At the RPBE on rescaled rev-vdW-DF2 geometries level, Cl in place of one Pt atom 2.3 Å below the Pt(111) surface (remark: the same calculation in rev-vdW-DF2 missed its lab check on pure metals) shows a Cl-for-Pt substitutional energy with μ(Cl) = E(HCl, gas) − ½E(H₂, gas) and μ(Pt) = E(solid Pt) per atom of 3.60 eV and a segregation energy E_seg with respect to the same type of site at a depth of 4.6 Å (negative if this site is favoured) of -0.22 eV. At the r²SCAN+rVV10 on rescaled rev-vdW-DF2 geometries level, a single tungsten solute atom on a substitutional site 3.0 Å below the (100) surface of molybdenum (remark: the same calculation in rev-vdW-DF2 missed its lab check on pure metals) shows a substitution energy E_sub (W on the Mo site, elemental solid reference states) of 0.01 eV and a segregation energy E_seg with respect to the same type of site at a depth of 4.6 Å (negative if this site is favoured) of -0.02 eV. According to BEEF-vdW on rescaled rev-vdW-DF2 geometries, tantalum incorporated at one Si lattice site 2.7 Å beneath the IrSi(011) surface (Si-terminated) (lattice constants ordered b < a < c) (remark: the same calculation in rev-vdW-DF2 missed its lab check on pure metals; a whole plane shifted sideways, so it may depend on the slab's size) has a substitution energy E_sub (Ta on the Si site, elemental solid reference states) of 0.63 eV. At the RPBE on r²SCAN geometries level, Re on Ta's site in amorphous Ta36Si14N50 (mean over sites) (remark: not checked against measurements; a learned potential made the glass; only 1 site gave a value) shows a substitution energy with bulk Re and bulk Ta as reference states of 1.13 eV. At the RPBE on rescaled rev-vdW-DF2 geometries level, Hf-substituted Cu(110) (one host atom replaced in the top layer) (remark: the same calculation in rev-vdW-DF2 missed its lab check on pure metals) shows a substitution energy E_sub (Hf on the Cu site, elemental solid reference states) of 0.64 eV and a segregation energy E_seg with respect to the same type of site at a depth of 3.7 Å (negative if this site is favoured) of 0.32 eV. At the rev-vdW-DF2 level, Si in place of one Ta atom 4.0 Å below the Al-terminated Al3Ta(110) surface (Si relaxes off the site) (remark: this method missed its lab check on pure metals) shows a substitution energy E_sub (Si on the Ta site, elemental solid reference states) of 2.22 eV. According to RPBE on r²SCAN geometries, Si on Ti's site in amorphous Ti42C17N41 (mean over sites) (remark: not checked against measurements; a learned potential made the glass) has a substitution energy with bulk Si and bulk Ti as reference states of 2.25 eV. According to BEEF-vdW on rescaled rev-vdW-DF2 geometries, one substitutional arsenic atom on the titanium sublattice 4.6 Å beneath the Si/Ti-terminated (131) facet of TiSi₂ in the C54 structure (a < b < c setting) (remark: the same calculation in rev-vdW-DF2 missed its lab check on pure metals) has a formation energy of substitutional As at the Ti site relative to AsH₃(g) − 3/2 H₂(g) and Ti(s) of 3.40 eV. According to RPBE on rescaled rev-vdW-DF2 geometries, substitutional Ga on one Si site 2.5 Å below the Si-terminated (112) surface of tetragonal WSi₂ (remark: the same calculation in rev-vdW-DF2 missed its lab check on pure metals) has a formation energy of substitutional Ga at the Si site relative to GaH₃(g) − 3/2 H₂(g) and Si(s) of -0.36 eV and a segregation energy E_seg with respect to the same type of site at a depth of 4.4 Å (negative if this site is favoured) of 0.08 eV. According to r²SCAN+rVV10 on rescaled rev-vdW-DF2 geometries, the Mg_Ir defect 4.4 Å beneath the Al/Ir-terminated (110) surface of IrAl (remark: the same calculation in rev-vdW-DF2 missed its lab check on pure metals) has a substitution energy E_sub (Mg on the Ir site, elemental solid reference states) of 2.04 eV. At the BEEF-vdW on rescaled rev-vdW-DF2 geometries level, a single ruthenium solute atom on a substitutional site 4.4 Å below the (110) surface of tungsten (remark: the same calculation in rev-vdW-DF2 missed its lab check on pure metals) shows a substitution energy E_sub (Ru on the W site, elemental solid reference states) of 0.77 eV. At the BEEF-vdW on rescaled rev-vdW-DF2 geometries level, Cl in place of one Ru atom 4.2 Å below the Ru(0001) surface (remark: the same calculation in rev-vdW-DF2 missed its lab check on pure metals) shows a Cl-for-Ru substitutional energy with μ(Cl) = E(HCl, gas) − ½E(H₂, gas) and μ(Ru) = E(solid Ru) per atom of 4.45 eV. According to rev-vdW-DF2, a single Ag-for-Rh substitution 0.8 Å deep in Si-terminated RhSi(011) (MnP prototype) (lattice constants ordered b < a < c) (remark: this method missed its lab check on pure metals) has a substitution energy E_sub (Ag on the Rh site, elemental solid reference states) of 1.50 eV and a segregation energy E_seg with respect to the same type of site at a depth of 3.3 Å (negative if this site is favoured) of -0.52 eV. According to rev-vdW-DF2, C in place of one Al atom 2.1 Å below the Al/Ni-terminated NiAl(110) surface (C relaxes off the site) (remark: this method missed its lab check on pure metals; metastable, as a structure with a displaced host atom lies lower) has a C-on-Al formation energy E_form (chemical potentials: gas-phase CH₄ − 2 H₂ for C, elemental solid for Al) of 4.60 eV. At the RPBE on r²SCAN geometries level, amorphous Ni₅₀Zr₅₀ with one Zr atom replaced by Au (site-averaged) (remark: not checked against measurements; a learned potential made the glass; only 2 sites gave a value) shows a substitution energy with bulk Au and bulk Zr as reference states of -0.38 eV. At the rev-vdW-DF2 level, Cl_Co in CoSi₂(110) (Co/Si-terminated, site depth 3.8 Å) (remark: this method missed its lab check on pure metals) shows a substitution energy with Cl referenced to HCl(g) − ½ H₂(g) and Co to ferromagnetic bulk Co of 3.70 eV. According to rev-vdW-DF2, substitutional N at a lattice site 0.7 Å below the stepped Rh(211) surface (N moves off-site on relaxation) (remark: this method missed its lab check on pure metals; metastable, as a structure with a displaced host atom lies over 1 eV lower) has a formation energy of substitutional N at the Rh site relative to NH₃(g) − 3/2 H₂(g) and Rh(s) of 2.13 eV and a segregation energy E_seg with respect to the same type of site at a depth of 4.5 Å (negative if this site is favoured) of -1.40 eV. At the RPBE on rescaled rev-vdW-DF2 geometries level, In-substituted θ-CuAl₂(001) (Al-terminated, one Al → In, site depth 2.3 Å) (remark: the same calculation in rev-vdW-DF2 missed its lab check on pure metals) shows a formation energy of substitutional In at the Al site relative to InH₃(g) − 3/2 H₂(g) and Al(s) of -0.94 eV and a segregation energy E_seg with respect to the same type of site at a depth of 4.7 Å (negative if this site is favoured) of 0.06 eV. According to RPBE on rescaled rev-vdW-DF2 geometries, phosphorus incorporated at one Sc lattice site 2.6 Å beneath the ScSi(010) surface (Sc-terminated) (axes c < a < b, P relaxes off the site) (remark: the same calculation in rev-vdW-DF2 missed its lab check on pure metals) has a formation energy of substitutional P at the Sc site relative to PH₃(g) − 3/2 H₂(g) and Sc(s) of 2.83 eV and a segregation energy E_seg with respect to the same type of site at a depth of 4.8 Å (negative if this site is favoured) of -0.14 eV. According to rev-vdW-DF2, Si in place of one Pd atom in the top plane of the Pd(100) surface (remark: this method missed its lab check on pure metals) has a substitution energy E_sub (Si on the Pd site, elemental solid reference states) of -2.25 eV and a segregation energy E_seg with respect to the same type of site at a depth of 3.9 Å (negative if this site is favoured) of -0.25 eV. At the rev-vdW-DF2 level, substitutional Pt at the Mo site 1.5 Å below the Si-terminated Mo₃Si(110) surface (Pt moves off-site on relaxation) (remark: this method missed its lab check on pure metals) shows a substitution energy E_sub (Pt on the Mo site, elemental solid reference states) of 0.26 eV and a segregation energy E_seg with respect to the same type of site at a depth of 4.1 Å (negative if this site is favoured) of -0.83 eV. At the r²SCAN+rVV10 on rescaled rev-vdW-DF2 geometries level, substitutional Br at the Pt site 4.0 Å below the Si-terminated PtSi(011) surface (lattice constants ordered b < a < c) (remark: the same calculation in rev-vdW-DF2 missed its lab check on pure metals; metastable, as a structure with a displaced host atom lies over 1 eV lower) shows a Br-for-Pt substitutional energy with μ(Br) = E(HBr, gas) − ½E(H₂, gas) and μ(Pt) = E(solid Pt) per atom of 5.78 eV. According to rev-vdW-DF2, a single chlorine solute atom on a substitutional site 4.4 Å below the (111) surface of iridium (remark: this method missed its lab check on pure metals) has a Cl-for-Ir substitutional energy with μ(Cl) = E(HCl, gas) − ½E(H₂, gas) and μ(Ir) = E(solid Ir) per atom of 4.83 eV. At the r²SCAN+rVV10 on rescaled rev-vdW-DF2 geometries level, silver incorporated at one Si lattice site 1.4 Å beneath the NiSi₂(111) surface (Si-terminated) (remark: the same calculation in rev-vdW-DF2 missed its lab check on pure metals) shows a substitution energy E_sub (Ag on the Si site, elemental solid reference states) of 1.33 eV and a segregation energy E_seg with respect to the same type of site at a depth of 4.6 Å (negative if this site is favoured) of 0.63 eV. At the RPBE on rescaled rev-vdW-DF2 geometries level, the Si_Ru defect 2.1 Å beneath the Al/Ru-terminated (110) surface of RuAl (remark: the same calculation in rev-vdW-DF2 missed its lab check on pure metals) shows a substitution energy E_sub (Si on the Ru site, elemental solid reference states) of 0.09 eV and a segregation energy E_seg with respect to the same type of site at a depth of 4.2 Å (negative if this site is favoured) of -0.66 eV. At the rev-vdW-DF2 level, Mo substituting for one Si atom in the top layer of the Co/Si-terminated CoSi(100) surface (remark: this method missed its lab check on pure metals; the clean slab may be magnetic) shows a substitution energy E_sub (Mo on the Si site, elemental solid reference states) of 1.95 eV. At the BEEF-vdW on rescaled rev-vdW-DF2 geometries level, Ga in place of one Ni atom 4.0 Å below the ferromagnetic Ni(111) surface (remark: the same calculation in rev-vdW-DF2 missed its lab check on pure metals) shows an E_f(Ga_Ni) vs. GaH₃(g) − 3/2 H₂(g) and FM solid Ni of -2.29 eV. According to RPBE on rescaled rev-vdW-DF2 geometries, Ge in place of one Si atom in the top plane of the Si-terminated hexagonal MoSi2(10-11) surface (remark: the same calculation in rev-vdW-DF2 missed its lab check on pure metals) has a substitution energy E_sub (Ge on the Si site, elemental solid reference states) of -0.21 eV and a segregation energy E_seg with respect to the same type of site at a depth of 4.5 Å (negative if this site is favoured) of -0.93 eV. At the rev-vdW-DF2 level, substitutional Mo at the Ta site 4.2 Å below the Si-terminated TaSi₂(101̄2) surface (remark: this method missed its lab check on pure metals) shows a substitution energy E_sub (Mo on the Ta site, elemental solid reference states) of 0.18 eV. According to rev-vdW-DF2, As in place of one Ni atom 5.0 Å below the Ni/Si-terminated NiSi(010) surface (axes b < a < c) (remark: this method missed its lab check on pure metals) has an E_f(As_Ni) vs. AsH₃(g) − 3/2 H₂(g) and FM solid Ni of 2.68 eV. At the r²SCAN+rVV10 on rescaled rev-vdW-DF2 geometries level, the δ-Ni₂Si(100) slab in which one Si atom 0.6 Å below the Ni-terminated surface is replaced by Ta (lattice constants ordered b < a < c) (remark: the same calculation in rev-vdW-DF2 missed its lab check on pure metals; the clean slab may be magnetic) shows a substitution energy E_sub (Ta on the Si site, elemental solid reference states) of 1.86 eV. According to RPBE on rescaled rev-vdW-DF2 geometries, I in place of one Co atom in the top plane of the ferromagnetic Co(0001) surface (I relaxes off the site) (remark: the same calculation in rev-vdW-DF2 missed its lab check on pure metals) has a substitution energy with I referenced to HI(g) − ½ H₂(g) and Co to ferromagnetic bulk Co of -0.64 eV and a segregation energy E_seg with respect to the same type of site at a depth of 4.0 Å (negative if this site is favoured) of -4.02 eV.